Simulation summary

compound; case; theory; remark; result
WOCl4 adsorbed on bare Ge(100), with buckled dimers (p(2×2)); coverage 0.78 per nm², intact; ωB97M-V//r²SCAN+rVV10; "the same calculation in r2SCAN+rVV10 missed its lab check; at best metastable, as a reacted form is lower in r2SCAN+rVV10"; adsorption energy (negative if bound) -1.84 eV
CH3CH2CH2CH3 adsorbed on Si-terminated ZrSi2(021) (axes c < a < b); -; RPBE//rev-vdW-DF2; the same calculation in rev-vdW-DF2 missed its lab check; "adsorption energy (negative if bound) 0.19 eV; formation energy (against CH4(g) and H2(g)) 2.58 eV"